First-principles data

Within r2SCAN on HSE06 geometries, Cu_Si in Si2N2O (Cmc2_1) (charge 0, spin 3/2, about C1 symmetry, nucleus: N with 2 Si at 1.75 to 1.77 Å and 1 Cu at 1.89 Å, 1.89 Å from the atom with the most spin) is found to have an e²Qq/h (¹⁴N) of 1.83 MHz and a net unpaired spin inside the atomic Voronoi polyhedron of 0.719 electrons. Within r2SCAN on HSE06 geometries, Al_N in AlN (charge +3, spin 1/2, about C1 symmetry, nucleus: N with 4 Al at 1.87 to 1.92 Å, 2.8 Å from the atom with the most spin) (remark: this charge is never the stable one) is found to have an e²Qq/h (¹⁴N) of 0.43 MHz and a net unpaired spin inside the atomic Voronoi polyhedron of 0.059 electrons. Within r2SCAN on HSE06 geometries, B_Si in β-Si3N4 (P6_3/m) (charge 0, spin 1/2, about Cs symmetry, nucleus: N with 1 B at 1.58 Å and 2 Si at 1.73 Å, 2.64 Å from the atom with the most spin, mean of 2 alike) is found to have an e²Qq/h (¹⁴N) of -2.49 MHz and a net unpaired spin inside the atomic Voronoi polyhedron of 0.024 electrons. Within r2SCAN on HSE06 geometries, Fe_i in GaN (charge +3, spin 5/2, about C3v symmetry, nucleus: N with 4 Ga at 1.96 to 2.02 Å, 2.53 Å from the atom with the most spin, mean of 3 alike) is found to have an e²Qq/h (¹⁴N) of -0.80 MHz and a net unpaired spin inside the atomic Voronoi polyhedron of 0.082 electrons. Within HSE06 hybrid DFT, a vacancy of B in h-BN (P63/mmc) (at the measured lattice, charge -2, spin 1/2, about Cs symmetry, nucleus: N with 2 B at 1.39 to 1.40 Å, with the most spin, mean of 2 alike) (remark: the sign means little, as η is near 1) is found to have an e²Qq/h (¹⁴N) of -0.80 MHz and an asymmetry parameter of the electric-field-gradient (EFG) tensor of 0.97. A N_O-Sn_Ga pair in InGaZnO4 (P2/m) (Ga and Zn ordered in rows, charge +1, spin 1/2, on the O site with 2 Ga and 2 Zn at a mean 2.03 Å, about C1 symmetry, nucleus: N with 1 Ga at 1.92 Å, 1 Zn at 1.98 Å and 1 Sn at 2.03 Å, part of the defect and with the most spin) was studied in r2SCAN on HSE06 geometries, where its e²Qq/h (¹⁴N) equals 3.81 MHz and its net unpaired spin inside the atomic Voronoi polyhedron equals 0.792 electrons. Within DD-PBE0 on HSE06 geometries, N on O's site next to a vacancy of O in HfZrO4 (Pc) (polar orthorhombic phase, Hf and Zr in alternate (001) planes, charge 0, spin 1/2, on the O site with 1 Hf and 2 Zr at a mean 2.11 Å and the O site with 2 Hf and 2 Zr at a mean 2.19 Å, about C1 symmetry, nucleus: N with 2 Zr at 2.07 to 2.23 Å and 2 Hf at 2.13 to 2.15 Å, part of the defect, 4.47 Å from the atom with the most spin) (remark: the sign means little, as η is near 1) is found to have an e²Qq/h (¹⁴N) of -0.66 MHz. Within r2SCAN on HSE06 geometries, a N_O-N_O pair in monoclinic HfO2 (P2_1/c) (charge +1, spin 1/2, on the O site with 3 Hf at a mean 2.08 Å and the O site with 3 Hf at a mean 2.08 Å, about C1 symmetry, nucleus: N with 1 N at 1.36 Å and 3 Hf at 2.19 to 2.20 Å, part of the defect, 1.36 Å from the atom with the most spin) (remark: the sign means little, as η is near 1) is found to have an e²Qq/h (¹⁴N) of 3.74 MHz. N_O in rutile GeO2 (charge 0, spin 1/2, about C2v symmetry, nucleus: N with 3 Ge at 1.91 to 1.93 Å, part of the defect and with the most spin) was studied in r2SCAN on HSE06 geometries, where its e²Qq/h (¹⁴N) equals 3.69 MHz and its net unpaired spin inside the atomic Voronoi polyhedron equals 0.879 electrons.